We ran GGA-PBEsol on NaOsO3 in R-3c and found that its V/N is 11 A^3/atom.

When Nb2Pt in I4/mcm (+0.8% biaxial strain in the (001) plane) is calculated with r²SCAN, the V/N is 18 A^3/atom.

When BaInAlGe2 in P3m1, trigonal is calculated with PET-OMAD-S (machine-learned potential), the lowest optical phonon frequency at Γ (imaginary shown as negative) is 54.05 cm^-1.

We ran MACE-MPA-0 (machine-learned potential) on Mg4LaZn in P4/mmm and found that its Hill-averaged shear modulus GH is 17.34 GPa, its VRH-averaged elastic modulus E is 45.10 GPa, its C11 is 45.80 GPa, its C12 is 28.88 GPa, its C13 is 35.22 GPa and its C33 is 54.25 GPa.

We ran r²SCAN on CuGeF6 in P-1, triclinic and found that its net magnetic moment μ is 0.1 μ_B/atom.

When TaRhPt in P63/mmc, hexagonal is calculated with GGA-PBEsol, the lowest optical phonon frequency at Γ (imaginary shown as negative) is 77.04 cm^-1.

When ordered MgSn0.5Ge0.5As2 in I-4, tetragonal is calculated with mBJ+SOC, the calculated VBM–CBM gap is 1.4 eV.

When Pt5Pd in P2/m is calculated with GGA-PBEsol, the near-Fermi-level density of states (DOS, window half-width ≈ 0.4 eV) is 1.502 states/eV per atom.